Crystal & Space group & System & Theory & Remark & Result & experiment \\
\hline
orthorhombic Hf3GeO & Cmcm & +2.4% [100] uniaxial strain & GGA-PBEsol & - & reflectance at 589 nm 49.31 %; refractive index at 589 nm 3.133; refractive index at 193 nm 1.787; extinction coefficient at 193 nm 1.938 & - \\
Sr4Zn & I4/mmm & - & r²SCAN & - & lattice constant a 4.044 Å; lattice constant c 27.30 Å; density 3.093 g/cm³; mean distance to the nearest neighbour 3.659 Å; shortest distance from Zn to its first shell of neighbours 3.402 Å; longest distance from Zn to its first shell of neighbours 3.402 Å & - \\
CaPt2GeSi & P4/nmm & - & HISS & - & calculated band gap 0.00 eV & - \\
Fe5Co2Ni5 & C2/m & - & r²SCAN & - & density of states within about 0.4 eV of the Fermi level 0.648 states/eV per atom; spin polarisation near the Fermi level -59.42 %; largest spin moment on one atom 3.045 μB & - \\
C12H12Cl4CuN2 & P-1 & - & BEEF-vdW & - & largest spin moment on one atom 0.476 μB & - \\
triclinic C13H17Br2N5O2Pt & P-1 & - & rVV10 & - & formation energy -0.23 eV per atom & - \\
orthorhombic In2O3 & Cmc2_1 & -1.5% equibiaxial strain in (001) & GGA-PBEsol & - & mean electron effective mass 0.28 electron masses & unstrained In2O3 (Ia-3): electron mass = 0.3 m_e (density-of-states) \\
tetragonal PtIr4Al5 & P4/m & - & r²SCAN & - & volume 13.6 Å³ per atom & - \\
La2TiAlSe6 & Fm-3m & - & revTPSS & - & density of states within about 0.2 eV of the Fermi level 0.636 states/eV per atom & - \\
ZrSi3C2Ge2 & P-4m2 & - & GFN1-xTB (tight binding) & doubtful: it relaxed to a cell whose proportions differ from the given one's by over 8% & volume 16.2 Å³ per atom & - \\
rhombohedral TiNi4 & R-3m & - & PBEsol+DMFT & - & largest lasting moment of a d shell in the paramagnet 0.320 μB; largest instantaneous moment of a d shell 1.650 μB; mass enhancement of the quasiparticles 2.099 & - \\
InAl2Ga2Sb5 & Cc & - & HSE & - & calculated band gap 1.13 eV & - \\